When Bi$_{2}$Mg$_{2}$O$_{7}$ (C2/m) is calculated with SCAN+rVV10, the hole mass (harmonic mean over directions) is 1.426 m_e.
When AlGeTe3 (C2/m) is calculated with rVV10, the formation energy is -0.21 eV/atom.
When ZrNaAsO$_{5}$ (C2/c) is calculated with r²SCAN, the formation energy is -2.45 eV/atom.
We ran r²SCAN on Sn$_{2}$HfGeO$_{8}$ (Cmm2) and found that its hole mass (harmonic mean over directions) is 1.605 m_e, its shear modulus (Hill average) is 108.9 GPa, its Young's modulus (Hill average) is 280.8 GPa, its Poisson's ratio (Hill average) is 0.289 and its longitudinal speed of sound in a polycrystal is 7.036 km/s.
When In$_{6}$AsSb$_{5}$ (P3m1) is calculated with GGA-PBEsol, the bulk modulus is 44 GPa.
When AgNa$_{2}$Cl$_{3}$ (Immm) is calculated with r²SCAN, the lowest optical phonon at the zone centre (negative if imaginary) is 62.06 cm⁻¹, the mean electronic relative permittivity is 2.987 and the long-wavelength refractive index (mean over directions) is 1.728.
When Al$_{2}$In$_{3}$P$_{3}$As$_{2}$ (R3m) (under an applied pressure of 6 GPa) is calculated with r²SCAN, the computed smallest direct gap is 1.527 eV.
We ran rVV10 on tetragonal CHN (under an applied pressure of 3 GPa) and found that its computed band gap is 5.77 eV.
When GaAcSrO$_{4}$ (I4mm) is calculated with GGA-PBEsol, the hole mass (harmonic mean over directions) is 1.872 m_e, the shear modulus (Hill average) is 67.09 GPa, the Young's modulus (Hill average) is 174.5 GPa, the elastic constant C11 is 232.2 GPa and the elastic constant C12 is 85.61 GPa.
When Ag$_{2}$Sr$_{2}$SeTeF$_{2}$ (P4mm) is calculated with GGA-PBEsol, the formation energy is -2.00 eV/atom.
When YFBr$_{2}$ (P6$_{3}$/mmc) is calculated with PET-MAD-S 1.6+D3(BJ) (machine-learned potential) (remark: without LO-TO splitting), the highest zone-center phonon is 351 cm-1.
When BaAgSb (P-6m2) is calculated with r²SCAN, the lattice constant a is 4.815 Å, the lattice constant c is 4.790 Å, the density is 6.335 g/cm³ and the mean distance to the nearest neighbour is 3.076 Å.
When BaMgAsH (P3m1) is calculated with N12, the mean electronic relative permittivity is 8.909, the long-wavelength refractive index (mean over directions) is 2.985 and the birefringence (extraordinary less ordinary index) is -0.176.
We ran HSE on AgRh$_{2}$Zr (P4/mmm) and found that its volume is 15.8 Å³/atom.
When Al$_{3}$MoHf$_{2}$ (R$\bar{3}$m) is calculated with PET-OMat-S (machine-learned potential), the elastic constant C44 is 88.31 GPa, the Poisson's ratio (Hill average) is 0.262, the longitudinal speed of sound in a polycrystal is 5.205 km/s, the transverse speed of sound in a polycrystal is 2.958 km/s and the elastic Debye temperature is 376.4 K.
We ran DFT-LDA on Ti2TaS5Se (P3m1) (at 3 GPa) and found that its density of states within about 0.2 eV of the Fermi level is 0.350 states/eV per atom.